Calculated properties

- rhombohedral PtMgY2O6 (R3): r2SCAN hull distance 81 meV/atom, cohesive energy Ec 5.99 eV per atom, ρ 6.87 g/cc, heat of formation with spin-orbit effects included -2.728 eV per atom
- tetragonal Sn2Ni9V (P4/mmm): r2SCAN width of the hyperbolic frequency range 0.00 eV, avg. Im ε_inter for λ from 800 to 2500 nm 66
- monoclinic Na2SbB3O8 (P21/c): HSE06 computed electronic band gap 5.85 eV
- tetragonal NbTi2Zr (P4/mmm): r2SCAN resistivity–mean free path product along the worst axis 18.2 ×10⁻¹⁶ Ω m²